First-principles data

rev-vdW-DF2 predicts that adsorbed CH₃CH₂CH on Si-terminated NiSi₂(111) has a net Bader charge on the adsorbate of -0.82 e, a work function change on adsorption (one adsorbate per 1.15 nm²) of -0.25 eV and a highest harmonic wavenumber of the adsorbate of 3008 cm-1.
r²SCAN gives Ga-site Al at an IDB* on the (101̄0) plane in GaN (gallium nitride) (#186) (net charge 0 e) (remark: not checked against measurements) a segregation energy (on the site nearest the fault plane, negative if bound) of -0.037 eV and a segregation energy (on the lowest site near the fault, negative if bound) of -0.058 eV.
transition-state theory on rev-vdW-DF2//r2SCAN+rVV10 predicts that (1-ethyl-1,4-cyclohexadiene)(ethylbenzene)ruthenium adsorbed on clean Pt(111) (1.07 nm² supercell) (remark: this method missed its lab check on desorption; crowded by its periodic images; its electronic state is in doubt; the adsorbed molecule has a nearly broken bond) has a Arrhenius activation energy of molecular desorption (250 °C) of 2.89 eV, a log10 of the rate constant of molecular desorption in s⁻¹ (150 °C) of -14.1, a log10 of the rate constant of molecular desorption in s⁻¹ (250 °C) of -7.5, a log10 of the rate constant of molecular desorption in s⁻¹ (350 °C) of -3.0 and a log10 of the rate constant of molecular desorption in s⁻¹ (450 °C) of 0.2.
HSE predicts that Mg-site Ge in MgO (magnesium oxide) (ground-state configuration in each charge state) (remark: not checked against measurements) has a change in formation energy at a hydrostatic volume change of -1.5% (charge 0) of 152 meV, a change in formation energy at a hydrostatic volume change of +1.5% (charge 0) of -146 meV, a change in formation energy at -2% biaxial strain in the (001) plane (charge 0) of 292 meV, a change in formation energy at +2% biaxial strain in the (001) plane (charge 0) of -249 meV, a change in formation energy at -1% strain under uniaxial stress along [110] (charge 0) of 64 meV and a change in formation energy at +1% strain under uniaxial stress along [110] (charge 0) of -64 meV.
r2SCAN on r2SCAN+rVV10 geometries predicts that a free-standing HfO₂ slab (parent phase: polar orthorhombic Pca21, orientation: (111), cation layers: 3) (polar axis [001], no adsorbates) (remark: not checked against measurements) has an energy of the crystal that it was cut from relative to the bulk monoclinic (P21/c) phase of 61.7 meV per cation and a vacuum level at the polarization's positive face minus that at its negative face of -1.19 eV.
r²SCAN gives Sn-site Au in rutile tin dioxide (#136) (charge +1, atom: Sn with 6 O at 2.05 to 2.09 Å, 3.2 Å from the defect) a Bader charge of Sn (ground state) of 2.58 e and a change in the Bader charge of Sn (from the perfect crystal) of 0.00 e.
GGA-PBEsol predicts that the Σ49 (9-14)[11-2] symmetric tilt grain boundary in fcc Al (remark: not checked against measurements) has a work of separation of 1.77 J/m².
transition-state theory on HSE06-D3(BJ)//r2SCAN+rVV10 gives the reaction F* + SiMe3(NMe2) → NMe2* + SiMe3F (SiMe3(NMe2) = (dimethylamino)trimethylsilane) on amorphous Al₂O₃ slab terminated by 7.2 F per nm² (1.11 nm² supercell, gas pressure 10 Pa) (remark: r2SCAN+rVV10 missed its lab check on sticking probabilities; one patch of a glass that a learned potential made; other bonds change too; the slab has a lower form) a log10 of the net rate per site in s⁻¹, ignoring competing reactions (150 °C) of -9.3, a log10 of the net rate per site in s⁻¹, ignoring competing reactions (250 °C) of -4.6, a log10 of the net rate per site in s⁻¹, ignoring competing reactions (350 °C) of -3.0 and a log10 of the net rate per site in s⁻¹, ignoring competing reactions (450 °C) of -2.9.
PBEsol + Landauer transport gives the Si-terminated fluorite CoSi2(111) / 4 atomic planes of hcp Ru(0001) / Si-terminated fluorite CoSi2(111) junction (layers given from bottom to top, coincidence supercell of 7:13:7 surface cells, strain ≤ 1.3%, close-packed directions rotated by 5° then 5° from one crystal to the next, both leads in the same orientation) (remark: the same calculation in r2SCAN missed its lab check on sharp joins of pure metals; an idealized interface) a specific resistance of 2.67 fΩ m², a mean electron reflection probability of 69.0 % and a Landauer conductance per area of 0.2584 ×10¹⁵ S/m².
HSE06-D3(BJ)//r2SCAN+rVV10 gives the reaction O-H* + WF6 → O-WF5* + HF at a full inhibitor layer of (dimethylamino)trimethylsilane (bound by SiMe3(NMe2) + H* → SiC3H9* + C2H7N; 2.8 per nm²) on non-crystalline SiO₂ with 4.1 surface OH groups per square nanometer (1.45 nm² supercell) (remark: not checked against measurements; one patch of a glass that a learned potential made; the slab has a lower form) a transition-state energy (relative to the separated reactants) of 1.73 eV, an activation barrier (from the adsorbed state) of 2.12 eV, a shift of the transition-state energy by the inhibitor (inhibited less uninhibited surface, each at its best site) of 1.64 eV, a reaction energy (from the separated reactants to the adsorbed products) of 0.57 eV and a reaction energy (from the separated reactants to the separated products) of 0.87 eV.
r2SCAN+rVV10 gives the reaction Cl* + H* → HCl(g) (recombinative desorption) at two neighbouring top atoms (Si-Cl and Ge-H) on otherwise H-covered Si(111) (1.15 nm² cell) (remark: this method missed its lab check on barriers; a state with two lone dangling bonds may have a lower, spin-polarized form; the saddle may be that of another motion) an activation barrier of 2.70 eV, a reverse barrier (from the adsorbed products) of 0.03 eV and an overall barrier (largest rise from any state to a later one, desorption included) of 2.93 eV.
DD-r2SCAN predicts that Mn on Si's site in diamond cubic Si (Fd-3m) (in its lowest form at each charge) has a transition level above valence band (-1/-2) of 1.03 eV, a pressure coefficient of the transition level's height above the valence band (-1/-2) of 7 meV/GPa and a pressure coefficient of the transition level's depth below the conduction band (-1/-2) of -24 meV/GPa.
a collision-limit estimate on CCSD(T)//PBE0-D3(BJ) gives the gas-phase reaction Mo(NH2)5 → Mo(NH2)4 + NH2 (remark: not checked against measurements) a log10 of an upper bound on the high-pressure rate constant in s⁻¹ (200 °C) of -11.9, a log10 of an upper bound on the high-pressure rate constant in s⁻¹ (300 °C) of -7.0 and a log10 of an upper bound on the high-pressure rate constant in s⁻¹ (400 °C) of -3.5.
HSE06 on r2SCAN geometries predicts that a Ga atom (bonded to 4 O; 2.78 Å from the defect) at an O vacancy holding one H (charge -1; as H on metal; the missing O was bonded to 1 In, 1 Ga and 1 Zn; nearest metals In at 1.7 Å, Ga at 1.8 Å, Zn at 2.1 Å, Zn at 2.8 Å and Ga at 3.1 Å) in InGaZnO₄ (amorphous, quench rate = 3 K/ps) (remark: such values missed their lab check; a learned potential made the glass; metals trap two of the electrons, and in HSE06 such forms are almost never as stable as charge +1) has a quadrupole coupling C_Q of ⁷¹Ga of 32.7 MHz.
GGA-PBEsol predicts that Lu,Ta-codoped polar orthorhombic ZrO₂ (Pca2₁) with 6.25% Lu and 6.25% Ta on the cation sites (stress-free, one Zr₂₈Lu₂Ta₂O₆₄ SQS, homogeneous ferroelectric reversal, oxygen shifting across the cation planes via the Pbcm phase) (remark: not checked against measurements) has a switching barrier of 134.0 meV per formula unit, an energy of the reversed state relative to the start, with the dopants left in place of -0.3 meV per formula unit and a spontaneous polarization (half the charge switched along c) of 66.4 μC/cm².
r²SCAN gives O trapped at a vacancy of Si in Ti5Si3 (P63/mcm) (O next to 3 Ti) a shortest O-Ti distance of 1.97 Å and a distance of O from the nearest ideal Si site (a vacated one) of 1.04 Å.
r2SCAN+rVV10 gives rutile-type TiO₂ ((101)-oriented film under +0.5% biaxial strain, space group P1) (remark: not checked against measurements; its symmetry isn't settled) a share of O in the valence band edge of 0.96 and a share of Ti in the conduction band edge of 0.97.
r2SCAN+rVV10 predicts that a C atom (bonded to 3 H and Hf; one of 2 alike) of intact adsorbed HfCp2Me2 on clean Ru(0001) (coverage 0.99 × 10¹⁴ cm⁻²) (remark: at best metastable, as a reacted form is lower) has a shortest bond length C-H of 1.09 Å, a longest bond length C-H of 1.10 Å, a bond length C-Hf of 2.23 Å and a height above the adsorbate-free surface's top heavy atom of 5.1 Å.
r²SCAN predicts that an In atom (bonded to 5 O; to 6 O without the defect; 2.52 Å from the defect) at interstitial H (charge +1; as a hydroxyl; nearest metals In at 2.5 Å, In at 2.6 Å, In at 2.7 Å, In at 2.7 Å and In at 2.7 Å) in In₂O₃ in the amorphous phase (remark: not checked against measurements; a learned potential made the glass; without the cell's charged background, about 0.2 eV higher per unit of positive charge; with the core hole its sign may differ) has an initial-state In 1s binding-energy shift (relative to its element's mean in the defect-free film) of 0.30 eV and an initial-state In 1s binding-energy shift (relative to the same atom without the defect) of 0.09 eV.
r2SCAN+rVV10//rev-vdW-DF2 gives the formation of solid Ir and gaseous 4 PF₃ + 1/2 CH₄ + 1/4 HI from gas-phase IrH(PF₃)₄ + 1/4 CH₃CH₂I (remark: this method missed its lab check, putting depositions too far uphill) an electronic reaction energy of 2.70 eV, a reaction free energy with each gas at 1 bar (200 °C) of -0.16 eV, a reaction free energy with each gas at 1 bar (300 °C) of -0.70 eV and a reaction free energy with each gas at 1 bar (400 °C) of -1.24 eV.
PBEsol + defect scattering theory gives a Si vacancy defect in Ni₂Si (dinickel silicide) (#62) (remark: not checked against measurements) a residual resistivity in the dilute limit (averaged over directions) of 18.4 μΩ cm per at.%.
DD-RSH-CAM predicts that Ga-site Zn in CuAu-ordered Ga₀.₅Al₀.₅As (atomically ordered alloy) (remark: may be too deep; this method missed its lab check) has a transition level above valence band (0/-1) of 0.30 eV and a transition level below conduction band (0/-1) of 1.74 eV.
PBEsol ΔSCF on r2SCAN+rVV10 geometries gives a Cl atom (in ClMoO2; bonded to Mo, and to Ga of the surface) of the adsorbed product of the step MoO2Cl2 → MoO2Cl* + Cl* on β-Ga₂O₃ (010) surface without adsorbates (coverage 0.73 × 10¹⁴ cm⁻²) (remark: not checked against measurements; the surface is metastable, as it has a lower form; the product may have lower forms) a core-level Cl 2p3/2 binding-energy shift (relative to Cl bonded to Mo in gaseous MoO2Cl2) of -1.47 eV.
CCSD(T)//PBE0-D3(BJ) predicts that the gas-phase reaction [Zn(vinyl)2]2 → 2 Zn(vinyl)2 (remark: not checked against measurements; the dimer is a loose pair) has a dissociation enthalpy at 298 K of 51.1 kJ/mol.